Calculated properties

hydroxylated (-111) surface of monoclinic HfO2 with 2.3 terminal and 2.3 bridging OH groups per nm², Cl atom (bonded to Sn, and to Hf of the surface; Cl-Sn 2.57 Å, Cl-surface Hf 2.64 Å) of intact adsorbed SnCl4, surface concentration Γ = 0.76 nm⁻² / PBEsol ΔSCF on r²SCAN+rVV10 geometries (remark: its lab check passed, but had no case like this; a bond of the surface opens) / core-level Cl 2p3/2 binding energy (from the vacuum level of the adsorbate-free surface, calibrated to one measured line) 204.03 eV
Ru(0001) with one fcc-bound H atom per top-layer Ru atom, Cl atom (bonded to Si; one of 2 alike) of intact adsorbed SiCl2, surface concentration Γ = 0.99 nm⁻² / RPBE ΔSCF on r²SCAN+rVV10 geometries (remark: its lab check passed, but had no case like this; a bond of the surface opens) / core-level Cl 2p3/2 binding energy (from the Fermi level, calibrated to one measured line) 198.87 eV
hydroxylated β-Ga2O3(010) (5.8 terminal OH/nm², 5.8 bridging OH/nm²), Cl atom (in Cl5Si2; bonded to Si; one of 4 alike) of the adsorbed product of the step O-H* + Si2Cl6 → O-Si(SiCl3)Cl2* + HCl (SiCl3 = trichlorosilyl), surface concentration Γ = 0.73 nm⁻² / HSE06 ΔSCF on r²SCAN+rVV10 geometries (remark: its lab check passed, but had no case like this; the product may have lower forms) / core-level Cl 2p3/2 binding energy (from the vacuum level of the adsorbate-free surface, calibrated to one measured line) 205.01 eV
(0001)-oriented wurtzite-phase ZnO, surface-hydroxylated to 5.6 bridging OH groups/nm², Cl atom (bonded to Zn of the surface) of reacted SiH2Cl2 (split into ClH2Si (on O) and Cl (on Zn)), surface concentration Γ = 0.92 nm⁻² / PBEsol ΔSCF on r²SCAN+rVV10 geometries (remark: its lab check passed, but had no case like this; the slab has an unscreened polarization field; the slab's own field lowers the top's lines by roughly 0.2 eV against the substrate's; other products may be lower) / core-level Cl 2p3/2 binding energy (from the vacuum level of the adsorbate-free surface, calibrated to one measured line) 201.58 eV